First-principles data

PBEsol predicts that the Mg<sub>Bi</sub> defect in hexagonal Zr<sub>2</sub>BiAs [P6<sub>3</sub>/mmc, No. 194] (substitution level 1/8) has a DOS within ~0.4 eV of E<sub>F</sub> of 0.437 states/eV per atom.
HSE06 predicts that the Mn<sub>Ni</sub> defect in orthorhombic Ti<sub>4</sub>NiC<sub>2</sub> [Cmcm, No. 63] (substitution level 1/6) has a DOS within ~0.4 eV of E<sub>F</sub> of 0.359 states/eV per atom.
r2SCAN+rVV10 predicts that Ga substituting for Fe in Heusler FeCo2Ge [Fm-3m] (1 in 8) has a DOS within ~0.4 eV of E<sub>F</sub> of 0.204 states/eV per atom, a spin polarisation near the Fermi level of 48.55 %, a net spin magnetic moment per cell of 43 μB and a highest spin moment of any atom of 3.116 μB.
rVV10 gives Ta substituting for In (6-fold site) in In3Se4 [R-3m] (16.7% Ta) a DOS within ~0.4 eV of E<sub>F</sub> of 0.491 states/eV per atom.
PBEsol predicts that the Si<sub>Sn</sub> defect (5-fold site) in tetragonal Ba<sub>2</sub>Pd<sub>4</sub>AuSn<sub>3</sub> [P-4m2, No. 115] (x_Si = 8.33%) has a DOS within ~0.4 eV of E<sub>F</sub> of 0.526 states/eV per atom.
AM05 gives the Hf<sub>Ru</sub> defect in hexagonal Ru<sub>2</sub>B<sub>3</sub> [P6<sub>3</sub>/mmc, No. 194] (substitution level 1/16) a DOS within ~0.4 eV of E<sub>F</sub> of 0.248 states/eV per atom.
PBEsol gives tetragonal dimanganese boride [I4/mcm, No. 140] a DOS within ~0.4 eV of E<sub>F</sub> of 0.960 states/eV per atom.
PBEsol gives HfZrBi [I4mm] a DOS within ~0.4 eV of E<sub>F</sub> of 0.737 states/eV per atom.
r2SCAN predicts that L10 NiCu [P4/mmm, No. 123] has a DOS within ~0.4 eV of E<sub>F</sub> of 1.422 states/eV per atom.
r2SCAN gives a neutral O vacancy (next to 1 Fe) in LiFePb2O6 [R3] (40-atom cell) a DOS within ~0.4 eV of E<sub>F</sub> of 0.196 states/eV per atom, a spin polarisation near the Fermi level of -34.33 %, a net spin magnetic moment per cell of 8.26 μB and a highest spin moment of any atom of 2.902 μB.
r2SCAN predicts that tetragonal Ca<sub>2</sub>AgGa<sub>3</sub>Ge<sub>4</sub> [P-4m2, No. 115] has a DOS within ~0.4 eV of E<sub>F</sub> of 0.295 states/eV per atom.
r2SCAN+SOC gives the Hf<sub>Zr</sub> defect in orthorhombic Zr<sub>2</sub>Zn<sub>3</sub>Al<sub>3</sub> [Pmmm, No. 47] (substitution level 1/8) a DOS within ~0.4 eV of E<sub>F</sub> of 0.273 states/eV per atom.
r2SCAN predicts that a neutral As-on-Ga antisite (site 5 of 5) in Ga5AlN5As [Cm] (36-atom cell) has a DOS within ~0.4 eV of E<sub>F</sub> of 0.039 states/eV per atom.
r2SCAN+rVV10 predicts that hexagonal ZrPt<sub>3</sub>Al<sub>2</sub> [P6<sub>3</sub>/mmc, No. 194] has a DOS within ~0.4 eV of E<sub>F</sub> of 0.363 states/eV per atom.
HSE12s predicts that Ga substituting for Sn (site 2 of 2) in TaSn2PtSe8 [P3m1] (12.5% Ga) has a DOS within ~0.4 eV of E<sub>F</sub> of 0.222 states/eV per atom.
PBEsol gives a neutral Zr vacancy in ZrInSn [Cmcm] (36-atom cell) a DOS within ~0.4 eV of E<sub>F</sub> of 0.475 states/eV per atom.
HSE06 gives a neutral N interstitial in MnFe8Pt2Pd [Pm] (24-atom cell) (remark: not the ground state) a DOS within ~0.4 eV of E<sub>F</sub> of 0.352 states/eV per atom, a spin polarisation near the Fermi level of -38.58 % and a net spin magnetic moment per cell of 58.58 μB.
r2SCAN gives orthorhombic Ca<sub>2</sub>Co<sub>2</sub>GeN [Immm, No. 71] a DOS within ~0.4 eV of E<sub>F</sub> of 0.508 states/eV per atom.
PBEsol predicts that the Bi<sub>Cu</sub> defect in tetragonal cupric oxide [P4<sub>2</sub>/mmc, No. 131] (substitution level 1/16) has a DOS within ~0.4 eV of E<sub>F</sub> of 0.549 states/eV per atom.
PBEsol gives a neutral Ar interstitial in Sr2MgIn7 [P-4m2] (30-atom cell) a DOS within ~0.4 eV of E<sub>F</sub> of 0.312 states/eV per atom.
PBEsol gives Mo substituting for Pd in L12 PdCu3 [Pm-3m] (1 in 8) a DOS within ~0.4 eV of E<sub>F</sub> of 0.510 states/eV per atom.
optB88-vdW predicts that tetragonal Sc<sub>4</sub>SiSe<sub>3</sub> [I4/mmm, No. 139] has a DOS within ~0.4 eV of E<sub>F</sub> of 0.427 states/eV per atom.
PBEsol gives the neutral Vac<sub>Al</sub> defect in cubic ScAgCuAl [F-43m, No. 216] (32 atoms per supercell) a DOS within ~0.4 eV of E<sub>F</sub> of 0.430 states/eV per atom.
HSE06 predicts that the Au<sub>Ni</sub> defect in rhombohedral Pd<sub>3</sub>NiGa<sub>4</sub> [R3, No. 146] (substitution level 1/4) has a DOS within ~0.4 eV of E<sub>F</sub> of 0.209 states/eV per atom.